Formula & Case & Theory & Remark & Result \\
\hline
splitting of chemisorbed SiHBr$_{2}$ into adsorbed SiHBr and a bromine adatom on Si-terminated Mo$_{5}$Si$_{3}$(110) & - & rev-vdW-DF2 & not checked against measurements & ΔE$_{rxn}$ (species adsorbed separately) -0.38 eV \\
surface reaction CH$_{2}$CCHC_ads → CHCCHC_ads + H_ads on single-crystal Ir(100) & - & rev-vdW-DF2 & not checked against measurements & ΔE$_{rxn}$ (species adsorbed separately) -0.61 eV \\
θ-TaN(0001) with 1 ML NH on the bulk-continuation N sites & reaction N-H* + MoO2Cl2 → N-MoO2Cl* + HCl (first ligand exchange), 0.89 nm² supercell & r2SCAN+rVV10 & not checked against measurements; its electronic state is in doubt & reaction energy from separated reactants to separated products -1.09 eV \\
β-Si$_{3}$N$_{4}$(0001) functionalized with 6.0 NH$_{2}$ and 6.0 NH per square nanometer & reaction N-SiH(NMe2)2* + N → N-SiH(NMe2)(NMeCH2)* + NH (hydrogen abstraction by a radical; following N-H* + SiH(NMe2)3 → N-SiH(NMe2)2* + HNMe2; the grafted Si is bonded to one NH of the surface), cell area 1.50 nm² & RPBE//r2SCAN+rVV10 & not checked against measurements & reaction energy from separated reactants to separated products 0.22 eV; reaction energy ΔE$_{r}$ before product desorption, referenced to the separated reactants 0.15 eV; ΔE for desorption of the volatile product 0.07 eV \\
the reaction Al(iPr-amd)(CH3)* → Al(iPr-amd)* + CH3* on Al-terminated Ni2Al3(10-11) & iPr-amd: N,N'-diisopropylacetamidinate & rev-vdW-DF2 & this method puts whole depositions too far uphill & ΔE$_{rxn}$ (species adsorbed separately) 0.35 eV \\
otherwise clean AlAs(110) & reaction Ga(CH3)2* → GaCH3* + CH3* (decomposition of an adsorbed fragment; the group's CH3 moves to a surface Al atom that is three or more bonds from its site, and its Ga atom bonds to a surface As atom that is two bonds from its site) at two bonded surface atoms (Al-CH3 and As-Ga(CH3)2), 1.36 nm² cell & r2SCAN+rVV10 & not checked against measurements & energy change of the reaction 0.48 eV; energy of reaction to the product, lowest-energy site found -0.01 eV \\
bare InAs(111)B-(2×2) & reaction Al(CH3)3(g) → Al(CH3)2* + CH3* (dissociative adsorption) at two atoms of one trimer (bare As and bare As), 1.92 nm² supercell & ωB97M-V//r2SCAN+rVV10 & not checked against measurements; other bonds change too & reaction energy ΔE, separated reactants → product 0.52 eV \\
Ta$_{2}$O$_{5}$ (amorphous) & reaction Ta-O + HBr → Ta-Br + H-O of one molecule with one Ta-O bond, single reaction site chosen for low E$_{TS}$ and low E$_{product}$, 1.9 Å bond, first shell of attacked Ta: 5 O, of leaving O: 2 Ta, θ(Ta–O–Ta) = 147° & rev-vdW-DF2 on r2SCAN+rVV10 geometries & the same calculation in r2SCAN+rVV10 missed its lab check on reaction energies; a learned potential made the glass; other bonds change too; the search is unsure in glasses with a metal; the attacked bond doesn't fully break & overall reaction energy from the free gas molecule and guest-free glass to the product (negative if downhill) -0.19 eV \\
hydroxylated hexagonal La2O3(0001), with 10.0 OH per nm² & etch step HBr(g) → Br (on 2 La) + H (on 1 OH) (HBr splitting its H-Br bond, starting over La and O), cell area 1.20 nm² & HSE06-D3(BJ)//r2SCAN+rVV10 & not checked against measurements; the surface has many forms, and lower ones may exist; the surface is metastable, as it has a lower form & ΔE (separated reactants → product) -1.89 eV \\
clean (110) surface of W & reaction Pt(MeCp)Me3 → Pt(MeCp)Me2* + Me* (dissociative adsorption), 1.13 nm² supercell & rev-vdW-DF2//r2SCAN+rVV10 & not checked against measurements & reaction energy ΔE, separated reactants → product -5.13 eV \\
(101)-oriented alpha-cristobalite SiO$_{2}$ with a silanol number of 4.9 OH/nm2 (all single silanols) & reaction O-AlBr2* + H2O → O-AlBr(OH)* + HBr (co-reactant's ligand exchange; following O-H* + AlBr3 → O-AlBr2* + HBr; the grafted Al is bonded to one O and one OH of the surface), cell area 1.63 nm² & HSE06-D3(BJ)//r2SCAN+rVV10 with a ωB97M-V cluster correction & not checked against measurements & reaction energy from separated reactants to separated products 0.57 eV \\
reaction HfCp2Cl2* + SiH3* → HfCp2Cl* + SiH3Cl* on Si-terminated HfSi(210) (axes b < c < a) & - & rev-vdW-DF2 & this method puts whole depositions too far uphill & ΔE$_{rxn}$ (species adsorbed separately) 0.46 eV \\
(10$\bar{1}$0) face of AlN with all outermost Al singly NH$_{2}$-terminated and all outermost N singly H-terminated & reaction N-AlMeCl* + NH2 → N-AlCl(NH2)* + Me (ligand's substitution by a radical; following N-H* + AlMe2Cl → N-AlMeCl* + CH4; the grafted Al is bonded to one N and one NH2 of the surface), cell area 0.93 nm² & RPBE//r2SCAN+rVV10 & not checked against measurements & reaction energy from separated reactants to separated products -1.12 eV; reaction energy ΔE$_{r}$ before product desorption, referenced to the separated reactants -1.04 eV; ΔE for desorption of the volatile product -0.08 eV \\
reaction TiCp2* + H* → Ti(Cp)* + CpH* on Si/Ti-terminated C54-TiSi2(131) (axes a < b < c) & - & RPBE//rev-vdW-DF2 & this method puts whole depositions too far uphill; an adsorbate's ring lies on the surface, and has nearly left its metal & ΔE$_{rxn}$ (species adsorbed separately) 0.41 eV \\
CH$_{3}$CH$_{2}$OH(ads) → CH$_{3}$CHOH(ads) + H(ads) on Ru(0001) at a Cl precoverage of 5.9 nm⁻² & supercell area of 1.02 nm² & rev-vdW-DF2 & not checked against measurements & ΔE$_{rxn}$ (species adsorbed separately) 0.29 eV \\
adsorbed HCl splitting into Cl* and H* on the Al/Rh-terminated RhAl (110) facet precovered with 6.9 Cl per nm² & supercell area of 1.01 nm² & optB88-vdW//rev-vdW-DF2 & not checked against measurements; an adsorbed state may be short-lived & ΔE$_{rxn}$ (species adsorbed separately) -0.82 eV \\
α-AlF$_{3}$(01$\bar{1}$2), six-coordinated site & ligand transfer F* + TiCl4 → Cl* + TiFCl3, which hands Cl to a top Al atom (originally bonded to 6 F; already with 1 Cl in place of as many F), 1.92 nm² supercell & r2SCAN+rVV10 & not checked against measurements; the ligand ends on another atom & reaction energy from the separated reactants to the separated products 0.14 eV \\
the reaction H2O* + F* → HF* + OH* on Mo(321) precovered with 10.8 F per nm² & 1.11 nm² cell & optB88-vdW//rev-vdW-DF2 & not checked against measurements & ΔE$_{rxn}$ (species adsorbed separately) -0.07 eV \\
reaction CH$_{3}$C(C)NCCHN* → CH$_{3}$C(C)NC* + HCN* on the Al/Co termination of CoAl(110) precovered by AlCl at 3.3 per nm² & supercell area of 0.91 nm² & r2SCAN+rVV10//rev-vdW-DF2 & not checked against measurements; the slab's lower magnetic state isn't used & ΔE$_{rxn}$ (species adsorbed separately) -1.05 eV \\
amorphous InGaZnO4 & reaction In-O + H2 → In-H + H-O of one molecule with one In-O bond, at one 2.18 Å bond picked as typical, with the attacked In bonded to 5 O, and the leaving O to 1 Ga, 1 Zn and 1 In at angles of 114° and 126° to the bond & r2SCAN+rVV10 & this method missed its lab check on reaction energies; a learned potential made the glass; other bonds change too; the search is unsure in glasses with a metal; reducing the cations instead may be far more favourable & overall reaction energy from the free gas molecule and guest-free glass to the product (negative if downhill) 1.12 eV \\
Ge(100) 2×1 with both atoms of every dimer bearing one Br & etch step (*Ge)2GeBr2 + F(g) → (*Ge)GeBr2F + *Ge• (F• breaking the Ge-Ge back bond; once the site has reacted with 1 Br2), 1.28 nm² supercell & rev-vdW-DF2//r2SCAN+rVV10 & not checked against measurements; includes the strain of a crowded layer; its electronic state is in doubt; one ligand starts as a bridge to another atom; other bonds change too & ΔE$_{rxn}$ (separated reactants → product) -4.36 eV \\
MgF2(110) & ligand transfer F* + AlCl(CH3)2 → CH3* + AlFCl(CH3), which hands CH3 to a top Mg atom (originally bonded to 5 F; already with 1 CH3 in place of as many F), 1.58 nm² cell & rev-vdW-DF2//r2SCAN+rVV10 & not checked against measurements; the ligand ends on another atom & reaction energy from the separated reactants to the separated products 1.01 eV \\
Si$_{2}$H$_{6}$(ads) → SiH$_{3}$SiH$_{2}$(ads) + H(ads) on WSi$_{2}$(112) (tetragonal, Si termination, Cl precoverage 8.0 nm⁻²) & supercell area of 1.24 nm² & optB88-vdW//rev-vdW-DF2 & not checked against measurements; the surface itself rearranges; the layer rearranges into a lower form than its reference; the layer rearranges into a higher form than its reference, and a lower one may exist; the layer has a lower arrangement that the search missed; may include a further rebuilding of the surface & ΔE$_{rxn}$ (species adsorbed separately) 0.62 eV \\
surface reaction CH$_{2}$C(O)CHC(O)O_ads → CHC(O)CHC(O)O_ads + H_ads on single-crystal Pt(111) & - & rev-vdW-DF2 & not checked against measurements & ΔE$_{rxn}$ (species adsorbed separately) 0.31 eV \\
ZnF$_{2}$ (110) surface & ligand transfer F* + Hacac → acac* + HF, which hands acac to a top Zn atom (originally bonded to 5 F), 1.65 nm² supercell & rev-vdW-DF2//r2SCAN+rVV10 & not checked against measurements; the product has a lower form & reaction energy from the separated reactants to the separated products 0.18 eV; desorption energy of the gaseous reaction product 0.74 eV \\
otherwise H-covered 2×1 surface of 3C-SiC(001) & reaction H(g) + F* → HF(g) (abstraction by a radical) at a surface Si atom, next to an H-covered Si atom, in-plane cell area 1.52 nm² & rev-vdW-DF2//r2SCAN+rVV10 & not checked against measurements & reaction energy from separated reactants to separated products 0.10 eV \\
reaction Ti(CH3)2Cp2* → Ti(CH3)2(Cp)* + (Cp)* on N/Ti-terminated TiN(100) & - & rev-vdW-DF2 & this method puts whole depositions too far uphill & ΔE$_{rxn}$ (species adsorbed separately) -1.15 eV \\
the reaction Al(acac)(CH3)2* → Al(acac)(CH3)* + CH3* on Al/Cu-terminated η2-CuAl(001) (axes b < c < a) & acac: acetylacetonate & optB88-vdW//rev-vdW-DF2 & this method puts whole depositions too far uphill & ΔE$_{rxn}$ (species adsorbed separately) -0.53 eV \\
transformation of surface-bound Mo(NH$_{3}$)I$_{3}$ into surface-bound Mo(NH$_{2}$)(HI)I$_{2}$ on the Mo/N-terminated (001) facet of β-phase Mo$_{2}$N & - & optB88-vdW//rev-vdW-DF2 & this method puts whole depositions too far uphill; close to its periodic image, so may depend on the cell's size & ΔE$_{rxn}$ (species adsorbed separately) 0.88 eV \\
amorphous SiO_x network with stoichiometry x = 1.5 (represented by Si$_{44}$O$_{66}$) & reaction Si-O + HCl → Si-Cl + H-O of one molecule with one Si-O bond, single site chosen for a low-energy product: bond length 1.63 Å, Si under attack with 4 O neighbors, departing O with 2 Si neighbors and a bond angle of 153° & r2SCAN+rVV10 & this method missed its lab check on reaction energies; the glass is a bond-switching model & overall reaction energy from the free gas molecule and guest-free glass to the product (negative if downhill) -0.25 eV \\
reaction SiBrI$_{2}$* → SiBrI* + I* on Si-terminated ZrSi$_{2}$(021) (axes c < a < b) & - & RPBE//rev-vdW-DF2 & not checked against measurements & ΔE$_{rxn}$ (species adsorbed separately) -1.06 eV \\
the reaction CH3N(C)CH2CH(CH3)O* → CH3N(C)CH2C(CH3)O* + H* on Ni(111) & - & optB88-vdW//rev-vdW-DF2 & not checked against measurements & ΔE$_{rxn}$ (species adsorbed separately) 0.41 eV \\